TASK predicts that Hf-site Zn near the a-HfO2/a-In3GaZn2O8 interface (1.7 Å into the amorphous HfO2 from interface 2, at a site bonded to 6 O) (remark: one site in one model; shallow levels aren't counted) has a stable charge with the Fermi level at the VBM of amorphous In3GaZn2O8 of 2 e and a stable charge with the Fermi level at the CBM of amorphous In3GaZn2O8 of -2 e.
HISS predicts that C on O's site with added H near the interface of amorphous Al2O3 on amorphous In3GaZn2O8 (2.3 Å into the amorphous In3GaZn2O8 from interface 1) (remark: one site in one model; shallow levels aren't counted; the passivant doesn't stay bonded at the defect; includes a wider rearrangement of the stack; its depth differs with its charge) has a stable charge with the Fermi level at the VBM of amorphous In3GaZn2O8 of 7 e and a stable charge with the Fermi level at the CBM of amorphous In3GaZn2O8 of 5 e.